| Crystal | Space group | System | Method | Result |
|---|---|---|---|---|
| Hg4In2MnTe8 | No. 119 | - | r²SCAN+rVV10 | shear elastic modulus 13 GPa; E-modulus 36 GPa |
| Cu2In2Te3S | C2 | neutral Cu vacancy, Cu-rich | r²SCAN+rVV10 | formation energy 0.24 eV |
| As4In2SnZn | No. 121 | - | HSE06+D3 | E_form -0.25 eV per atom |
| CuIn3P2Te2 | P-4m2 | - | r²SCAN | mean atomic volume 27.9 Å^3/atom |